YNi3Si2 [C2/m] by r2SCAN meta-GGA -> maximum ρλ over the transport axes 26.5 ×10⁻¹⁶ Ω m², degree of transport spin polarisation 6 %
Li2ScSbO [P4/mmm] by r2SCAN meta-GGA -> number of electrons in occupied 2p states per O atom 5.2, occupied O 2p band center relative to the Fermi level -4.56 eV